Computed values

| formula | space group | functional | nearest-neighbour Pd–Pd distance [Å] | NN Pd–Pt separation [Å] |
|---|---|---|---|---|
| Pd₅Pt₄ | I4/mmm | r2SCAN | 2.71 | 2.71 |